Within DFT (r2SCAN), monoclinic barium magnesium fluoride (Ba2Mg3F10) (C2/m) is found to have an atomic volume of 13 Å³/atom.